Formula & Space group & Functional & Result \\
\hline
La8AuAs3Te4 & R-3m & r2SCAN+rVV10 & average La Bader charge 1.58 e; average Au Bader charge -1.81 e; average As Bader charge -1.80 e; average Te Bader charge -1.36 e \\
Fe$_2$AsP & Pmc2$_1$, no. 26 & r2SCAN & average Fe Bader charge 0.44 e; average As Bader charge -0.33 e; average P Bader charge -0.55 e \\
Sc$_2$Ru$_3$Ir & P6$_3$/mmc, no. 194 & r2SCAN & average Sc Bader charge 1.61 e; average Ru Bader charge -0.66 e; average Ir Bader charge -1.26 e \\
Mg$_2$Ru$_5$GeSi$_2$ & P4/mbm, no. 127 & r2SCAN & average Mg Bader charge 1.63 e; average Ru Bader charge -0.95 e; average Ge Bader charge 0.19 e; average Si Bader charge 0.65 e \\